compound & case & functional & remark & result \\
\hline
α-cristobalite SiO$_2$(101) surface with 4.9 single silanol groups/nm² & reaction Zn-O-H* + Ti(OMe)4 → Zn-O-Ti(OMe)3* + MeOH (next cycle's ligand exchange; following O-H* + ZnMe2 → O-ZnMe* + CH4 and then O-ZnMe* + H2O → O-Zn(OH)* + CH4; the grafted Zn is bonded to one O and one OH of the surface), simulation cell of area 1.63 nm² & r2SCAN+rVV10 & charges from the smooth valence density & net Bader charge of the reacting H at the TS 0.64 e; net Bader charge of the reacting Ti at the TS 2.26 e \\
hydroxylated anatase TiO$_2$(001), OH_t density = 4.7 nm⁻² (t = terminal) & reaction O-H* + Ti(C5Me5)(OMe)3 → O-Ti(C5Me5)(OMe)2* + MeOH (first ligand exchange), surface supercell of 1.28 nm² & r2SCAN+rVV10 & - & Bader charge on the reacting H atom in the transition state 0.65 e; Bader charge on the reacting Ti atom in the transition state 2.12 e \\
hydroxylated α-Al2O3(0001), with 15.3 bridging OH per nm² & reaction O-H* + Al(iPr)3 → O-Al(iPr)2* + C3H8 (first ligand exchange), 1.37 nm² cell & r2SCAN+rVV10 & the saddle covers only part of the step; charges from the smooth valence density & net Bader charge of the reacting H at the TS 0.33 e; net Bader charge of the reacting Al at the TS 2.31 e; net Bader charge of the reacting C at the TS -0.40 e \\